FeVSbO6 (P42nm) | spin-polarised G₀W₀@r2SCAN (with r2SCAN+U's spin-orbit coupling added) | splitting of the conduction edge between the spins by G0W0 from r2SCAN with spin-orbit coupling 0.00 eV | band gap by G0W0 from r2SCAN with spin-orbit coupling 1.64 eV | margin from the conduction edge up to the lowest empty d level by G0W0 from r2SCAN with spin-orbit coupling 0.00 eV
Be2Si2AsP3 (C2) | diffusion Monte Carlo on cohesion (with LDA's fixed nodes) | cohesive energy by diffusion Monte Carlo 4.06 eV per atom
HfNi2Al5 (I4/mmm), (101) surface, no spin | r2SCAN | work function 4.5 eV
SiP (silicon monophosphide) (P63/mmc) | r2SCAN | magnetic moment 0.0 μB per atom